First-principles data

Crystal	Space group	System	Functional	Remark	Result
beta-dichromium nitride	-	-	LDA (VWN)	-	electronic DOS in a window of about ±0.4 eV centered on the Fermi energy 1.048 states/eV per atom
Sr4Zn3Ga	Pmm2	neutral Sr vacancy (next to 2 Ga and 5 Zn), 32-atom cell	PBEsol	-	electronic DOS in a window of about ±0.4 eV centered on the Fermi energy 0.818 states/eV per atom
CaPtP	P-6m2	Ag substituting for Pt (Ag_{Pt}), 12.5% Ag	HSE06	-	electronic DOS in a window of about ±0.4 eV centered on the Fermi energy 0.296 states/eV per atom
Cu2In	Fd-3m	neutral B interstitial (B_{i}), 24-atom cell	r²SCAN+SOC	-	electronic DOS in a window of about ±0.4 eV centered on the Fermi energy 0.209 states/eV per atom
γ-titanium aluminide	-	Cr substituting for Al (Cr_{Al}), 1 in 16	HSE06	-	electronic DOS in a window of about ±0.4 eV centered on the Fermi energy 0.612 states/eV per atom
CsAgCl3	I4/mmm	K substituting for Cs (K_{Cs}), 1 in 6	vdW-DF2	-	electronic DOS in a window of about ±0.4 eV centered on the Fermi energy 0.280 states/eV per atom
Sc3CoAu2	P4/mmm	Nb substituting for Sc (Nb_{Sc}) (13-fold site), 1 in 12	r²SCAN	-	electronic DOS in a window of about ±0.4 eV centered on the Fermi energy 0.619 states/eV per atom; near-EF spin polarization 12.12 %; maximum atom-resolved spin moment 1.514 μ_B
La2Ag4ZnGa3	P-4m2	-	HISS	-	electronic DOS in a window of about ±0.4 eV centered on the Fermi energy 0.507 states/eV per atom
La2H5	I4_1/amd	-	HISS	-	electronic DOS in a window of about ±0.4 eV centered on the Fermi energy 0.121 states/eV per atom
Pt2Co2SiGe	P4mm	-	rev-vdW-DF2	-	electronic DOS in a window of about ±0.4 eV centered on the Fermi energy 0.977 states/eV per atom; near-EF spin polarization -23.08 %; maximum atom-resolved spin moment 0.294 μ_B
Cu4ZnCdAl2Te8	Amm2	-	MN12-SX	-	electronic DOS in a window of about ±0.4 eV centered on the Fermi energy 0.352 states/eV per atom
Mg4RhPd2Ag	R-3m	neutral missing Ag atom (v_{Ag}), 32-atom cell	TM	-	electronic DOS in a window of about ±0.4 eV centered on the Fermi energy 0.407 states/eV per atom
Sr2CaPd3Sb4	P-4m2	-	PBEsol	-	electronic DOS in a window of about ±0.4 eV centered on the Fermi energy 0.420 states/eV per atom
IrAl6Si2	P31m	Ru substituting for Ir (Ru_{Ir}), 1 in 6	LDA	doubtful	electronic DOS in a window of about ±0.4 eV centered on the Fermi energy 0.269 states/eV per atom
PtNi2Ga	I-4m2	neutral antisite Pt on the Ni sublattice (Pt_{Ni}) (site 2 of 2), 32-atom cell	r²SCAN	-	electronic DOS in a window of about ±0.4 eV centered on the Fermi energy 1.107 states/eV per atom
Mg4Ag3	R-3	neutral antisite Mg on the Ag sublattice (Mg_{Ag}), 28-atom cell	PBEsol	doubtful	electronic DOS in a window of about ±0.4 eV centered on the Fermi energy 0.322 states/eV per atom